DFT results

orthorhombic BaMgBi3 (Pbcm) | r²SCAN+rVV10 | ωp 3.86 eV | root-mean-square Fermi velocity 7.01 ×10⁵ m/s | product of electrical resistivity ρ and carrier mean free path λ 32.1 ×10⁻¹⁶ Ω m² | ħω_p,min 0.53 eV | largest intraband plasma frequency 4.97 eV | ρ × λ (best axis) 17.9 ×10⁻¹⁶ Ω m²
FeI2F2 (Cmmm) | r²SCAN+U+rVV10 | mean Bader charge on iron atoms 1.61 e | mean Bader charge on iodine atoms -0.07 e | mean Bader charge on fluorine atoms -0.73 e
tetragonal LaPdCuAl2 (P4/nmm) | DFT-r2SCAN | free-carrier plasma energy without interband screening 4.34 eV | minimum unscreened plasma energy over polarizations 3.07 eV | lowest-energy plasmon 12.93 eV | Q_LSP (−ε′/ε″) at 633 nm 0.33 | solar absorptance αs (opaque) 36 % | daylight transmission at 10 nm thickness 32 %
trigonal CsCaScBr6 (P312) | r²SCAN+rVV10 | nearest-neighbour bond length d(Sc–Br) 2.66 Å | nearest-neighbour bond length d(Ca–Br) 2.87 Å | nearest-neighbour bond length d(Cs–Br) 3.56 Å
cubic LaRu4Sb12 (Im-3) | DFT-r2SCAN | ⟨V_Bader⟩(La) 23.7 Å^3 | ⟨V_Bader⟩(Ru) 19.4 Å^3 | ⟨V_Bader⟩(Sb) 25.5 Å^3
monoclinic Rb2Ni2PuS4 (C2/m) | DFT-r2SCAN | D(EF) 0.39 per eV per atom
tetragonal Rb4ZrS4 (P4_2/nmc) | r²SCAN+rVV10 | n(Rb 4p) per atom summed over filled states 6.0 | rubidium 4p band centre (filled states only, valence band top at zero) -10.09 eV | n(Zr 4d) per atom summed over filled states 2.8 | n(S 3p) per atom summed over filled states 5.0 | sulfur 3p band centre (filled states only, valence band top at zero) -0.93 eV
rhombohedral NaTlIBr (R3m) | r²SCAN with spin–orbit coupling | r2SCAN band gap with spin-orbit coupling 2.56 eV
tetragonal Ca2Pd3InGe4 (P-4m2) | DFT-r2SCAN | L* 75 | a* (CIELAB colour) 7 | CIE 1976 b* coordinate 13 | CIE 1976 a,b chroma 15
tetragonal BaScSb (P4/nmm) | r²SCAN+rVV10 | enthalpy of formation -0.98 eV/atom
cubic IrSbTe (P2_13) | DFT-r2SCAN | G 88.6 GPa | elastic modulus 218 GPa | negative ratio of transverse to axial strain 0.23 | mass density 10.9 g/cc | bulk modulus B 133 GPa | elastic anisotropy index Aᵁ 0.14 [observed: density 11.2 g/cm³ (pyrite type, 298 K, ordered, X-ray density)]
monoclinic LaAmCl4 (C2/c) | DFT-HSE06 (remark: HSE06's gap comes out well under the semilocal one, so its electrons may have settled in another state) | theoretical energy gap 0.00 eV
orthorhombic TaCo2B2 (Cmc2_1) | DFT-r2SCAN | (ρλ)_max (worst transport axis) 16.1 ×10⁻¹⁶ Ω m²
orthorhombic ZnGeO3 (Amm2) | r²SCAN shifted to the HSE06 gap | refractive index at 589 nm for light polarized along a 1.76 | refractive index at 589 nm for light polarized along b 1.76 | refractive index along the c axis at 589 nm 1.68
monoclinic SrIrGa (C2/m) | DFT-r2SCAN | interband ε2 averaged over 800–2500 nm 21
orthorhombic Ba2AlCrTe5 (Cmc2_1) | r²SCAN+rVV10 | largest sphere-integrated spin magnetic moment 3.28 μ_B | min E(other magnetic orders) − min E(altermagnetic orders) -2.5 meV per magnetic atom
monoclinic Bi2W3O10(TeO3)2 (C2/c) | DFT-r2SCAN | single-crystal elastic constant C46 20.1 GPa
Mn4Ni8Ga3Ge (R-3m) | DFT-r2SCAN | D(EF) 0.64 per eV per atom
orthorhombic Ba2Cu5Ga4 (Fmmm) | DFT-r2SCAN | n(Ba 5p) per atom summed over filled states 5.9 | band center ε_5p − EF of occupied Ba states -13.72 eV | n(Cu 3d) per atom summed over filled states 9.7 | band center ε_3d − EF of occupied Cu states -3.22 eV | n(Ga 4s) per atom summed over filled states 1.4 | band center ε_4s − EF of occupied Ga states -6.31 eV
rhombohedral Sr6Bi2Al12O27 (R3) | DFT-r2SCAN | distance to the convex hull 0.0 meV per atom | crystal binding energy relative to isolated atoms 6.00 eV/atom | mass density 4.33 g/cc | formation energy per atom including spin-orbit coupling -3.109 eV/atom
monoclinic AgAu2Zn6 (C2/m) | DFT-r2SCAN | interband contribution to ε2 at 3 eV 9.3 | interband contribution to ε2 at 5 eV 4.0
FrIO3 (R3m) | DFT-HSE06 | theoretical energy gap 4.43 eV
rhombohedral La6SeCl8 (R-3) | r²SCAN+rVV10 | interband contribution to ε2 at 3 eV 3.5 | interband contribution to ε2 at 5 eV 0.41
SrAcTcN4 (P21/m) | DFT-r2SCAN | n(N 2p) per atom summed over filled states 4.0 | nitrogen 2p band centre (filled states only, valence band top at zero) -1.80 eV
hexagonal Pt2Zn3Ge2 (P6_3/mmc) | DFT-r2SCAN | average volume per atom 16.5 Å³/atom
CaGe3Se4 (Pm) | r²SCAN shifted to the HSE06 gap | theoretical energy difference ΔE (absorption onset minus band gap) 0.08 eV | photon energy hν at the 10 per micron onset of direct absorption 1.58 eV | coefficient of direct absorption for 589 nm light 21 per μm | ideal solar conversion efficiency of a 0.5 micron thick PV cell without phonon-assisted absorption 28.5 %
tetragonal Ti2Pd2GaBi (I-42d) | r²SCAN shifted to the HSE06 gap | real part of the refractive index at 589 nm with the electric field perpendicular to c 5.01 | refractive index along the c axis at 589 nm 4.54
hexagonal Cu3Al (P6_3/mmc) | DFT-r2SCAN | real part of the relative permittivity at 633 nm -13 | imaginary relative permittivity (2nk) at 633 nm 4.5
tetragonal NaNpF4 (I4_1/amd) | r²SCAN shifted to the HSE06 gap | real part of the refractive index at 589 nm with the electric field perpendicular to c 1.55 | refractive index along the c axis at 589 nm 1.60
Y2In3NpTe6 (C2/m) | r²SCAN+rVV10 | nearest-neighbour bond length d(Y–Te) 3.09 Å | nearest-neighbour bond length d(Np–Te) 3.15 Å | nearest-neighbour bond length d(In–Te) 3.35 Å
TiVGaN (P-3m1) | DFT-r2SCAN | nearest-neighbour bond length d(V–N) 2.00 Å | nearest-neighbour bond length d(Ti–N) 2.07 Å | nearest-neighbour bond length d(V–Ga) 2.69 Å
rhombohedral Ti2NbMo2 (R-3m) | DFT-r2SCAN | D(EF) 1.07 per eV per atom